Calculated properties

Na(110)/PtAl(110) interface
functional: r²SCAN+rVV10
work of separation (WoS): 1.54 J m-2
d_min (film–substrate): 2.81 angstrom
contact potential across the interface: -1.84 eV

tetragonal ZrO2(001)/hexagonal CdSe(11-20) interface
functional: r²SCAN+rVV10
work of separation (WoS): 0.562 J m-2
d_min (film–substrate): 2.29 angstrom
interface dipole Δ: 0.0148 eV